Calculated properties

Al$_2$Ge$_2$O$_7$(010) slab in #14, d$_{slab}$ = 14.4 Å
functional: MACE-MPA-0 (machine-learned potential)
surface energy: 0.99 J/m2

KAs$_2$ in #12, Cs$_{K}$, 1 out of 12
functional: optB88-vdW
remark: doubtful: it includes the strain energy of another functional's geometry
substitution energy: 0.02 eV

Mg$_3$LaY$_2$Ir$_3$ in #38
functional: mBEEF
density of states within about 0.2 eV of the Fermi level: 0.491 states/eV per atom

MnIr$_2$Ga$_4$ in #12
functional: DFT (r2SCAN)
density of states within about 0.4 eV of the Fermi level: 0.273 states/eV per atom
spin polarisation near the Fermi level: -22.25 %
largest spin moment on one atom: 3.713 μB

Sr$_2$InSbO$_6$ in #12, Va$_{O}^{×}$ (4-fold site), 30 atoms per supercell, pure elements as reference
functional: r2SCAN+D4
remark: doubtful: it includes the strain energy of another functional's geometry
defect formation energy: 4.23 eV

Cd2SeTe in I-42d, (110) surface, 4.4 Å film
functional: BLYP
electron affinity: 3.50 eV

YFe$_3$Ni$_2$ in #191, Y$_{Fe}^{×}$, supercell size: 36 atoms
functional: DFT (r2SCAN)
mean outward shift of the defect site's first shell of neighbours: 0.174 Å
largest shift of a host atom: 0.211 Å

PdSe$_2$ in #205, Ge$_{Pd}$, 1 out of 8
functional: r2SCAN+SOC
density of states within about 0.4 eV of the Fermi level: 0.556 states/eV per atom